Calculated properties

| crystal | symmetry | expt. | method | result |
|---|---|---|---|---|
| Mg₂Rh₄TlSn | I4₁/amd | - | DFT-r2SCAN | density 10.29 g/cm³; energy above competing phases -4 meV/atom; cohesive energy 4.32 eV/atom; states at Fermi level 0.18 per eV per atom |
| orthorhombic dicalcium silicide | Pnma | density = 2.12 g/cm³ (X-ray density) | DFT-r2SCAN | density 2.18 g/cm³; cohesive energy 3.49 eV/atom |
| NaTaWS4 | Pmma | - | DFT-r2SCAN | density 6.31 g/cm³; energy above competing phases -6 meV/atom; cohesive energy 5.33 eV/atom |
| La₂(O₂)₃ | Pm-3 | - | DFT-r2SCAN | density 6.10 g/cm³; cohesive energy 5.32 eV/atom |
| TlIn5S8 | C2/m | - | r²SCAN+rVV10 | density 5.25 g/cm³; energy above competing phases 5 meV/atom; cohesive energy 3.63 eV/atom |
| B82 Ni₂In | - | - | DFT-r2SCAN | density 9.45 g/cm³; energy above competing phases 138 meV/atom; cohesive energy 3.91 eV/atom; states at Fermi level 0.49 per eV per atom |
| Sc₂MoReC₄ | P-6m2 | - | DFT-PBEsol | density 8.18 g/cm³; states at Fermi level 0.45 per eV per atom |
| Na₂MgGeO₄ | Pmn2₁ | - | DFT-r2SCAN | density 3.24 g/cm³; energy above competing phases 35 meV/atom; cohesive energy 4.56 eV/atom |
| AlB2C | R-3m | - | DFT-r2SCAN | density 2.86 g/cm³; energy above competing phases 511 meV/atom; cohesive energy 5.55 eV/atom; states at Fermi level 0.29 per eV per atom |
| LiLaI2 | P-3m1 | - | r²SCAN+rVV10 | density 5.66 g/cm³; energy above competing phases 40 meV/atom; cohesive energy 3.48 eV/atom; states at Fermi level 0.30 per eV per atom |
| RhIr | Fd-3m | - | DFT-r2SCAN | density 17.55 g/cm³; energy above competing phases 3 meV/atom; cohesive energy 6.31 eV/atom; states at Fermi level 1.08 per eV per atom |
| CaCuAl | P-6m2 | - | DFT-PBEsol | density 3.52 g/cm³; states at Fermi level 0.62 per eV per atom |